Calculated properties

Ta-Ir compound Ta3Ir (Pm-3n, #223), point defect Hf_Ta, 1 out of 24 | mBEEF | density of states within about 0.4 eV of the Fermi level: 0.514 states/eV per atom
Mg-Ag compound Mg13Ag2 (P-1, #2) | LDA | density of states within about 0.4 eV of the Fermi level: 0.354 states/eV per atom
Sr2ScAgTe4 (P2/m) | HSE06 | calculated band gap: 0.96 eV
MgScRhPd (F-43m), (110) surface, 4.5 Å film | vdW-DF3-opt1 | density of states within about 0.2 eV of the Fermi level: 0.388 states/eV per atom
Au-Ag-Bi compound AuAg14Bi (Amm2, #38), point defect O_i (q = 0), 32-atom cell, μ_i = μ_i(pure element) | SevenNet-l3i5 (machine-learned potential) | formation energy: 0.02 eV
SnPb2SeTe2 (P3m1, #156), point defect Te_i (q = 0), 24-atom cell, μ_i = μ_i(pure element) | r2SCAN | formation energy: 2.54 eV
Au-Sn compound Au4Sn3 (I-43d, #220), point defect Bi_Sn, 1 out of 12 | r2SCAN | mean distance from the doped site to its 8 nearest neighbours: 3.097 Å | change in volume per atom: 0.993 %
MgHgSe2 (Pmn21), Sb substituting for Se (next to 1 Hg and 3 Mg), 1 in 16 | vdW-DF (remark: doubtful: it includes the strain energy of another functional's geometry) | substitution energy: 2.75 eV
Zn4Mg2Se3Te3 (Cm, #8), point defect Bi_Te (next to 4 Zn), 1 out of 9 | r2SCAN+SOC | calculated widest gap near the Fermi level: 1.006 eV | calculated gap between filled and empty levels: 0.000 eV
CoPdNi2 (P3m1), (11-20) surface, 3.9 Å film | r2SCAN | surface energy: 2.00 J/m²
tungsten silicide WSi, (101) slab, approximately 11 Å thick | MS0 | work function: 4.72 eV
Nb2Cs5S4Cl9 (Immm, #71), point defect Te_Cl (site 2 of 3), 1 out of 18 | r2SCANh | calculated gap between filled and empty levels: 1.210 eV | net spin moment of the cell: 1 μB | largest spin moment on one atom: 0.390 μB